[rev-vdW-DF2 with HSE06 band edges] wurtzite beryllium monoxide, substitutional Ag impurity at the Be site, chemical potentials referenced to the elemental phases (remark: not converged with the cell's size; not checked against measurements): defect formation energy at mid-gap = 8.01 eV, energetically most favorable charge state, Fermi level halfway between VBM and CBM = -1 e
[HSE06] rhombohedral LaAlO3 [No. 167], Ni replacing Al (Ni_Al), ground-state structure at each charge state q (remark: not checked against measurements): (0/-) level relative to the valence band maximum = 1.57 eV
[PBEsol] single Cu adatom on the Mo(211) surface (remark: the same calculation in r2SCAN+rVV10 missed its lab check on metal adatoms): Eb of the adatom relative to the free atom (negative = bound) = -4.171 eV
[HSE06-D3(BJ)//r²SCAN+rVV10] hydroxylated monoclinic HfO2(001), with 7.6 bridging OH per nm², reaction O-H* + O-Zr(C5H5)(NMe2)2* → (O)2Zr(C5H5)(NMe2)* + HNMe2 (later ligand exchange; following O-H* + ZrCp(NMe2)3 → O-Zr(C5H5)(NMe2)2* + HNMe2; the grafted Zr is bonded to two O and one OH of the surface), 1.06 nm² cell: calculated band gap of the thin slab before the reaction step (surface states included) = 4.64 eV, slab HOMO energy vs. vacuum before reaction = -5.83 eV, E_LUMO of the slab vs. vacuum (before the step) = -1.19 eV, calculated energy gap of the reacted thin slab including surface states once any gaseous product has left = 4.36 eV, position of the slab's highest filled level on the vacuum scale following the reaction and release of any volatile product = -5.97 eV, E_LUMO − E_vac of the slab after reaction, with any gaseous byproduct removed = -1.62 eV
[B2GP-PLYP-D3(BJ)//ωB97X-D3(BJ)] gas-phase dissociative electron attachment e⁻ + Ti(NHtBu)(OMe)3 → Ti(OMe)3 + NHtBu⁻ (remark: not checked against measurements): reaction threshold energy from thermochemistry at 0 K = 2.70 eV
[HSE06] cubic Sc2O3, Ir replacing Sc (Ir_Sc), substitutional site 8a, coordination number 6 with O ligands, mean bond length at the site 2.12 Å (remark: spin-orbit coupling matters here, and is left out; less sure for a partly filled d or f shell; the host's gap may be too narrow): (3+/2+) level relative to the valence band maximum = 0.70 eV, (3+/2+) level's depth below the conduction band minimum = 5.01 eV, (2+/+) level relative to the valence band maximum = 1.54 eV, (2+/+) level's depth below the conduction band minimum = 4.18 eV, (+/0) level relative to the valence band maximum = 2.42 eV, (+/0) level's depth below the conduction band minimum = 3.29 eV
[PBEsol ΔSCF on r²SCAN+rVV10 geometries] silicon (100) surface in the 2×1 reconstruction with one hydrogen atom bonded to each dimer atom, C atom (in C8H18N2Ni; bonded to H, N and 2 C; one of 2 alike) of the adsorbed product of the step Si-H* + Ni(iPr-amd)2 → Si-Ni(iPr-amd)* + HiPr-amd (iPr-amd = N,N'-diisopropylacetamidinato), surface coverage 0.85 nm⁻² (remark: not checked against measurements; the product may have lower forms): C 1s XPS peak shift in binding energy, referenced to C with 4 bonded H neighbours in CH4 vapour = -0.22 eV
[r²SCAN molecular dynamics] bare Cu(111) slab, one impact of a neutral 25 eV Cl atom, normally incident on a substrate at 0 K, aimed 0.1 Å off the outermost copper atom, along a line 0.10 Å from top-layer copper and 1.36 Å from copper 2.1 Å beneath the top, depths from the outermost substrate atom, negative on the vacuum side (remark: one trajectory, not a mean): projectile KE after 0.7 fs = 26.70 eV, projectile KE after 5.9 fs = 27.63 eV, projectile KE after 11 fs = 27.86 eV, projectile KE after 16.5 fs = 14.89 eV, projectile KE after 18.7 fs = 3.72 eV, projectile KE after 32.6 fs = 3.49 eV
[rev-vdW-DF2 on r²SCAN+rVV10 geometries] phosphorus-doped oxide (PSG) with 1 P per 8 Si (Si32P4O74 cell), reaction P-O + CH3OH → P-OCH3 + H-O of one molecule with one P-O bond, local environment of one typical 1.56 Å bond: 4 O around the attacked P, 1 P and 1 Si around the departing O, with a 144° bond angle at the latter (remark: not checked against measurements; the glass is a bond-switching model): E(pre-reaction complex) − E(empty glass) − E(free molecule) = -0.58 eV
[LDA] 8-formula-unit perovskite BaZrO3 cell containing 1 La and 1 Li in place of Ba atoms, lowest in energy of the configurations tested, no applied stress, space group Pm, referred to pseudocubic axes a ≤ b ≤ c (remark: not checked against measurements): lattice parameter along the a axis = 4.108 Å, b-axis length = 4.109 Å, unit cell parameter c = 4.144 Å, V/Z = 69.94 Å3, average bond angle at the anions bridging octahedra = 164.5 degrees
[RPBE//r²SCAN+rVV10] β-ZrF4(100) bearing one additional ZrF4 unit, reaction Zr(OCH3)3* + F* → ZrF(OCH3)3(g) at the added Zr atom (originally bonded to 6 F), 1.54 nm² slab cell (remark: not checked against measurements): desorption energy (E_des) of the etch product = 0.43 eV
[optB88-vdW//rev-vdW-DF2] MoOI4(a) → MoI4(a) + O(a) on the Si-terminated (110) face of Mo5Si3 (remark: this method puts whole depositions too far uphill): surface reaction energy ΔE, each adsorbate in its own cell = -0.40 eV